Compound & Symmetry & Functional & Magnetization M [μ_B/atom] \\
\hline
LaO(IO$_{3}$) & No. 14 & r²SCAN+rVV10 & 0.00 \\
BeCN$_{2}$ & No. 160 & r²SCAN & 0.00 \\
K$_{2}$TiF$_{6}$ & No. 164 & r²SCAN & 0.00 \\
Cu$_{2}$ZnS$_{3}$ & No. 194 & r²SCAN & 0.00 \\